Calculated properties

Within r2SCAN, MgYSn2 (space group I-42m) is found to have a density of states within about 0.4 eV of the Fermi level of 0.248 states/eV per atom. Within r2SCAN, CuAlSeS (space group Cc) is found to have an energy of formation of -0.87 eV per atom.